Simulation summary

At the DFT-PBEsol level, P21/c ZrO$_2$ with 25% of the cations replaced by Ge (zero external stress, random alloy modelled by one Zr$_{24}$Ge$_8$O$_{64}$ SQS) (remark: not checked against measurements; the monoclinic phase is strongly distorted) shows a short lattice constant of the pseudocubic cell of 5.026 angstrom, a second-longest pseudocubic lattice parameter of 5.036 angstrom and a pseudocubic long-axis length of 5.358 angstrom. At the DFT-r2SCAN level, cerium-doped tetragonal-phase ZrO$_2$ (P42/nmc), doping level 6.25% of cation sites (ε$_{xx}$ = ε$_{yy}$ = +2% referred to the polar phase's (001) plane, this phase's own lowest-energy orientation, one SQS realization, Zr$_{30}$Ce$_2$O$_{64}$) (remark: not checked against measurements; the tetragonal cell is distorted, and is tetragonal only on average) shows a short lattice constant of the pseudocubic cell of 5.171 angstrom, a second-longest pseudocubic lattice parameter of 5.200 angstrom and a pseudocubic long-axis length of 5.411 angstrom. At the r2SCAN+rVV10 level, the P21/c monoclinic phase of Hf$_{0.5}$Zr$_{0.5}$O$_2$ with La dopants on 6.25% of cation sites and Ta co-dopants on 6.25% (ε$_{xx}$ = ε$_{yy}$ = 0% referred to the polar phase's (001) plane, this phase's own lowest-energy orientation, one SQS realization, Hf$_{14}$Zr$_{14}$La$_2$Ta$_2$O$_{64}$) (remark: not checked against measurements) shows a short lattice constant of the pseudocubic cell of 5.079 angstrom, a second-longest pseudocubic lattice parameter of 5.272 angstrom and a pseudocubic long-axis length of 5.280 angstrom. According to r2SCAN+rVV10, lutetium and tantalum co-doped tetragonal-phase ZrO$_2$ (P42/nmc), at 3.12% and 3.12% of cation sites, respectively (zero external stress, random alloy modelled by one Zr$_{30}$LuTaO$_{64}$ SQS) (remark: not checked against measurements) has a short lattice constant of the pseudocubic cell of 5.081 angstrom, a second-longest pseudocubic lattice parameter of 5.085 angstrom and a pseudocubic long-axis length of 5.203 angstrom. At the DFT-HSE06 level, tetragonal (P42/nmc) HfO2 with Y on 12.5% of the cation sites and compensating vacancies on 3.12% of the O sites, with the dopants clustered on neighbouring sites (stress-free, Hf28Y4O62 cell) (remark: not checked against measurements; the tetragonal cell is distorted, and is tetragonal only on average) shows a short lattice constant of the pseudocubic cell of 5.093 angstrom, a second-longest pseudocubic lattice parameter of 5.116 angstrom and a pseudocubic long-axis length of 5.186 angstrom. At the DFT-PBEsol level, polar orthorhombic HfO$_2$ (space group Pca2₁) (in-plane cell vectors of the polar phase's (111) plane scaled by 0% biaxial strain, own orientation of lowest energy) (remark: not checked against measurements) shows a short lattice constant of the pseudocubic cell of 5.018 angstrom, a second-longest pseudocubic lattice parameter of 5.041 angstrom and a pseudocubic long-axis length of 5.229 angstrom. According to DFT (LDA), Hf$_{0.5}$Zr$_{0.5}$O$_2$:Er (6.25 cat%) in the monoclinic P21/c phase with compensating V_O on 1.56% of sites (ε$_{xx}$ = ε$_{yy}$ = +2% referred to the polar phase's (111) plane, this phase's own lowest-energy orientation, one SQS realization, Hf$_{15}$Zr$_{15}$Er$_2$O$_{63}$) (remark: not checked against measurements) has a short lattice constant of the pseudocubic cell of 4.930 angstrom, a second-longest pseudocubic lattice parameter of 5.077 angstrom and a pseudocubic long-axis length of 5.286 angstrom. At the DFT-PBEsol level, ZrO$_2$:Mg (6.25 cat%) in the monoclinic P21/c phase with compensating V_O on 3.12% of sites (ε$_{xx}$ = ε$_{yy}$ = +2% referred to the polar phase's (001) plane, this phase's own lowest-energy orientation, one SQS realization, Zr$_{30}$Mg$_2$O$_{62}$) (remark: not checked against measurements) shows a short lattice constant of the pseudocubic cell of 5.135 angstrom, a second-longest pseudocubic lattice parameter of 5.157 angstrom and a pseudocubic long-axis length of 5.332 angstrom. At the DFT-r2SCAN level, non-polar orthorhombic (Pbcn) HfO2 with Ca on 3.12% of the cation sites, compensating vacancies on 1.56% of the O sites and uncompensated vacancies on 1.56% of the O sites (zero external stress, random alloy modelled by one Hf$_{31}$CaO$_{62}$ SQS) (remark: not checked against measurements) shows a short lattice constant of the pseudocubic cell of 4.916 angstrom, a second-longest pseudocubic lattice parameter of 5.225 angstrom and a pseudocubic long-axis length of 5.727 angstrom. According to DFT (LDA), polar orthorhombic (Pca21) ZrO$_2$ with Mg on 3.12% of the cation sites and compensating vacancies on 1.56% of the O sites (ε$_{xx}$ = ε$_{yy}$ = 0% referred to the polar phase's (111) plane, this phase's own lowest-energy orientation, one SQS realization, Zr$_{31}$MgO$_{63}$) (remark: not checked against measurements) has a short lattice constant of the pseudocubic cell of 5.020 angstrom, a second-longest pseudocubic lattice parameter of 5.038 angstrom and a pseudocubic long-axis length of 5.205 angstrom. At the DFT-r2SCAN level, Sr-doped t-ZrO$_2$ (P42/nmc, 6.25% cation substitution, 3.12% of O sites vacant for charge compensation, dopants filling successive cation planes normal to the polar-phase c axis) (Zr$_{30}$Sr$_2$O$_{62}$ supercell, zero stress) (remark: not checked against measurements; the tetragonal cell is distorted, and is tetragonal only on average) shows a short lattice constant of the pseudocubic cell of 5.141 angstrom, a second-longest pseudocubic lattice parameter of 5.159 angstrom and a pseudocubic long-axis length of 5.194 angstrom. According to DFT-HSE06, Si:Hf$_{0.5}$Zr$_{0.5}$O$_2$, monoclinic P21/c, with Si on 6.25% of cation sites and uncompensated V_O on 3.12% of O sites (zero external stress, random alloy modelled by one Hf$_{15}$Zr$_{15}$Si$_2$O$_{62}$ SQS) (remark: not checked against measurements) has a short lattice constant of the pseudocubic cell of 5.116 angstrom, a second-longest pseudocubic lattice parameter of 5.127 angstrom and a pseudocubic long-axis length of 5.339 angstrom. At the r2SCAN+rVV10 level, Ge:ZrO$_2$, monoclinic P21/c, with Ge on 3.12% of cation sites and uncompensated V_O on 1.56% of O sites (zero external stress, random alloy modelled by one Zr$_{31}$GeO$_{63}$ SQS) (remark: not checked against measurements) shows a short lattice constant of the pseudocubic cell of 5.124 angstrom, a second-longest pseudocubic lattice parameter of 5.238 angstrom and a pseudocubic long-axis length of 5.298 angstrom. According to DFT (LDA), antipolar orthorhombic (Pbca) ZrO2 with Y on 6.25% of the cation sites and compensating vacancies on 1.56% of the O sites, with the dopants filling adjacent cation planes in turn, normal to the polar phase's c axis (stress-free, Zr30Y2O63 cell) has a short lattice constant of the pseudocubic cell of 5.004 angstrom, a second-longest pseudocubic lattice parameter of 5.057 angstrom and a pseudocubic long-axis length of 5.217 angstrom. According to DFT (LDA), tetragonal P42/nmc HfO$_2$ co-doped with Al on 3.12% of cation sites and F on 1.56% of anion sites (zero external stress, random alloy modelled by one Hf$_{31}$AlO$_{63}$F SQS) (remark: not checked against measurements) has a short lattice constant of the pseudocubic cell of 5.000 angstrom, a second-longest pseudocubic lattice parameter of 5.000 angstrom and a pseudocubic long-axis length of 5.102 angstrom. According to DFT-PBEsol, tetragonal (P42/nmc) HfO2 with La on 12.5% of the cation sites and compensating vacancies on 3.12% of the O sites, with the dopants clustered on neighbouring sites (Hf$_{28}$La$_4$O$_{62}$ supercell, zero stress) (remark: not checked against measurements; the tetragonal cell is distorted, and is tetragonal only on average) has a short lattice constant of the pseudocubic cell of 5.128 angstrom, a second-longest pseudocubic lattice parameter of 5.149 angstrom and a pseudocubic long-axis length of 5.206 angstrom.